With transition-state theory on optB88-vdW//r2SCAN+rVV10, we obtain for the reaction Ru(EtCp)2 → C14H17Ru* + H* (by C-H scission, on the surface's metal atoms; Ru(EtCp)2 = bis(ethylcyclopentadienyl)ruthenium) at a full inhibitor layer of benzaldehyde (bound by benzaldehyde → benzaldehyde*; 2.2 per nm²) on clean TiN(100) (1.78 nm² cell, gas at 10 Pa) (remark: not checked against measurements; from a constrained structure, not a true saddle; other bonds change too; with estimated vibrations) a log10(k_rev/s⁻¹) at 250 °C of 11.1.